DFT results

[DFT-LDA] Nb10CuAg (Cmmm), 1 + 1 superlattice: density of states within about 0.4 eV of the Fermi level = 1.013 states/eV per atom
[DFT-LDA] CaF2-type platinum dialuminide: density of states within about 0.4 eV of the Fermi level = 0.387 states/eV per atom
[LAK] ZrTa3Al2 (Fmm2, #42): density of states within about 0.4 eV of the Fermi level = 0.475 states/eV per atom
[TASK] SrMg2Sn2 (I4/mmm): density of states within about 0.4 eV of the Fermi level = 0.225 states/eV per atom
[GGA-PBEsol] Mn3Fe3Co2 (Pmm2, #25), 1 + 1 superlattice (remark: doubtful: the average over energy may be far from the value at the Fermi level itself, and can even change the other way): density of states within about 0.4 eV of the Fermi level = 1.123 states/eV per atom
[GGA-PBEsol] PdCuTe2Se2 (P2, #3), 4 + 4 superlattice: density of states within about 0.4 eV of the Fermi level = 0.466 states/eV per atom
[GGA-PBEsol] TiGaRuIr (P3m1, #156), 3 + 3 superlattice: density of states within about 0.4 eV of the Fermi level = 0.328 states/eV per atom, shear modulus (Hill average) = 112.8 GPa, Young's modulus (Hill average) = 292.9 GPa, Poisson's ratio (Hill average) = 0.298, longitudinal speed of sound in a polycrystal = 5.660 km/s, transverse speed of sound in a polycrystal = 3.033 km/s
[BEEF-vdW] La4PTeSe2 (P2/m, #10): density of states within about 0.4 eV of the Fermi level = 0.591 states/eV per atom
[OFR2] L12 titanium trialuminide (Pm-3m, #221): density of states within about 0.4 eV of the Fermi level = 0.552 states/eV per atom
[r2SCAN-L] VWNi8 (Pmmn), 2 + 2 superlattice (remark: doubtful: the average over energy may be far from the value at the Fermi level itself, and can even change the other way): density of states within about 0.4 eV of the Fermi level = 1.391 states/eV per atom
[SCAN] ScCu2Ag2Sn (Imm2, #44), 1 + 1 superlattice: density of states within about 0.4 eV of the Fermi level = 0.521 states/eV per atom
[WC] Mg5Cd5Y2 (Pmmm), 1 + 1 superlattice: density of states within about 0.4 eV of the Fermi level = 0.528 states/eV per atom
[r2SCAN+D3(BJ)-ATM] Ta4VW (Pmmm, #47), 1 + 1 superlattice: density of states within about 0.4 eV of the Fermi level = 1.178 states/eV per atom
[SCAN] TaMo3 (Fm-3m, #225): density of states within about 0.4 eV of the Fermi level = 0.481 states/eV per atom
[GGA-PBEsol] Ta2Zn3Pt3 (Pmc2_1, #26), 2 + 2 superlattice: density of states within about 0.4 eV of the Fermi level = 0.523 states/eV per atom
[GGA-PBEsol] UCo2Ni2Sn (P-4m2), 2 + 2 superlattice: density of states within about 0.4 eV of the Fermi level = 1.358 states/eV per atom, spin polarisation near the Fermi level = -28.39 %, largest spin moment on one atom = 0.800 μB